Computed values

Calculations on a (001)-oriented surface of Ca$_{3}$Mg$_{4}$Si$_{4}$ (space group I4/mmm, no. 139) with r2SCAN meta-GGA (remark: on (001), nearest to Ca and Si) yield a r2SCAN activation energy for H$_{2}$ dissociation from the gas phase of 0.47 eV, a H$_{2}$ dissociation TS energy (r2SCAN) of 0.47 eV and a final-state energy for H$_{2}$ dissociation onto adjacent sites (r2SCAN) of 0.17 eV. With r2SCAN meta-GGA, we obtain for a (001)-oriented surface of MgNbN$_{2}$ (space group I4$_{1}$/amd, no. 141) a r2SCAN activation energy for H$_{2}$ dissociation from the gas phase of 0.39 eV, a r2SCAN activation energy for dissociation of adsorbed H$_{2}$ of 0.50 eV, a H$_{2}$ dissociation TS energy (r2SCAN) of 0.39 eV, an E$_{ad}$ (intact H$_{2}$, r2SCAN) of -0.10 eV and a final-state energy for H$_{2}$ dissociation onto adjacent sites (r2SCAN) of -0.11 eV. Calculations on a (010)-oriented surface of TiGeSi (space group Cmcm, no. 63) with r2SCAN meta-GGA (remark: on (010), nearest to Ge and Ti) yield a r2SCAN activation energy for H$_{2}$ dissociation from the gas phase of 0.85 eV and a H$_{2}$ dissociation TS energy (r2SCAN) of 0.85 eV. Calculations on a (0001)-oriented surface of Lu$_{3}$Ni$_{7}$B$_{2}$ (space group P6$_{3}$/mmc, no. 194) with the study of a molecule's splitting in DFT (r2SCAN, on a path from the gas that only a learned potential relaxed) (remark: on (0001)) yield a r2SCAN activation energy for H$_{2}$ dissociation from the gas phase of 0.00 eV.